First-principles data

P21/c HfO<sub>2</sub> with 6.25% of the cations replaced by Pr, charge-balanced by O vacancies at 1.56% site concentration (zero stress, one Hf<sub>30</sub>Pr<sub>2</sub>O<sub>63</sub> special quasirandom structure (SQS)) was studied in r2SCAN (remark: not checked against measurements), where its mean electronic dielectric constant equals 4.53.
t-Hf<sub>0.5</sub>Zr<sub>0.5</sub>O<sub>2</sub>:Sc (P42/nmc) with 6.25% Sc on the cation sublattice and 1.56% charge-compensating V_O on the O sublattice (in-plane lattice fixed to the polar phase's (111) plane at +2% biaxial strain, most stable orientation of this phase, one Hf<sub>15</sub>Zr<sub>15</sub>Sc<sub>2</sub>O<sub>63</sub> special quasirandom structure) was studied in PBEsol (remark: not checked against measurements; the tetragonal cell is distorted, and is tetragonal only on average), where its mean electronic dielectric constant equals 5.27.
Within r2SCAN+rVV10, polar orthorhombic ZrO<sub>2</sub> (space group Pca2_1) with 3.12% of the cations replaced by La and 3.12% by Ta (zero stress, one Zr<sub>30</sub>LaTaO<sub>64</sub> special quasirandom structure (SQS)) (remark: not checked against measurements) is found to have a mean electronic dielectric constant of 5.07.
tetragonal (P42/nmc) HfO2 with Al on 6.25% of the cation sites, Y on 6.25% of the cation sites and compensating vacancies on 3.12% of the O sites (stress-free, one quasi-random Hf28Al2Y2O62 cell) was studied in HSE06 (remark: not checked against measurements; the tetragonal cell is distorted, and is tetragonal only on average), where its mean electronic dielectric constant equals 4.27.
tetragonal (P42/nmc) HfO2 with Al on 12.5% of the cation sites, Ge on 6.25% of the cation sites and compensating vacancies on 3.12% of the O sites (stress-free, one quasi-random Hf26Al4Ge2O62 cell) was studied in PBEsol (remark: not checked against measurements; the tetragonal cell is distorted, and is tetragonal only on average), where its mean electronic dielectric constant equals 4.84.
Within r2SCAN, t-phase (P42/nmc) Hf<sub>0.5</sub>Zr<sub>0.5</sub>O<sub>2</sub> with Al and Y dopants on 3.12% and 3.12% of the cation sites and compensating vacancies on 1.56% of the O sublattice (zero stress, one Hf<sub>15</sub>Zr<sub>15</sub>AlYO<sub>63</sub> special quasirandom structure (SQS)) (remark: not checked against measurements; the tetragonal cell is distorted, and is tetragonal only on average) is found to have a mean electronic dielectric constant of 4.79.
t-Hf<sub>0.5</sub>Zr<sub>0.5</sub>O<sub>2</sub>:Lu (P42/nmc) with 12.5% Lu on the cation sublattice and 3.12% charge-compensating V_O on the O sublattice (zero stress, one Hf<sub>14</sub>Zr<sub>14</sub>Lu<sub>4</sub>O<sub>62</sub> special quasirandom structure (SQS)) was studied in LDA (remark: not checked against measurements), where its mean electronic dielectric constant equals 5.26.
Within LDA, orthorhombic Pca2_1 Hf<sub>0.5</sub>Zr<sub>0.5</sub>O<sub>2</sub> with Y and Ti on 6.25% and 3.12% of the cation sites and compensating V_O on 1.56% of the O sites (zero stress, one Zr<sub>15</sub>Hf<sub>14</sub>Y<sub>2</sub>TiO<sub>63</sub> special quasirandom structure (SQS)) (remark: not checked against measurements) is found to have a mean electronic dielectric constant of 5.30.
monoclinic (P21/c) ZrO2 with Ga on 3.12% of the cation sites and Ta on 3.12% of the cation sites (stress-free, one quasi-random Zr30GaTaO64 cell) was studied in r2SCAN+rVV10 (remark: not checked against measurements), where its mean electronic dielectric constant equals 4.90.
lanthanum- and hydrogen-doped tetragonal ZrO<sub>2</sub> (space group P42/nmc) with La on 6.25% of the cation sites and H on 3.12% of the anion sites (zero stress, one Zr<sub>30</sub>La<sub>2</sub>O<sub>62</sub>H<sub>2</sub> special quasirandom structure (SQS)) was studied in HSE06 (remark: not checked against measurements), where its mean electronic dielectric constant equals 4.73.
tetragonal (P42/nmc) HfO2 with Si on 6.25% of the cation sites (clamped to the polar phase's (111) plane at +2% biaxial strain, in its own lowest orientation, one quasi-random Hf30Si2O64 cell) was studied in LDA (remark: not checked against measurements; the tetragonal cell is distorted, and is tetragonal only on average), where its mean electronic dielectric constant equals 5.02.
Within PBEsol, polar orthorhombic (Pca21) Hf0.5Zr0.5O2 with Mn on 9.38% of the cation sites and compensating vacancies on 4.69% of the O sites (stress-free, one quasi-random Zr15Hf14Mn3O61 cell) (remark: not checked against measurements) is found to have a mean electronic dielectric constant of 5.38.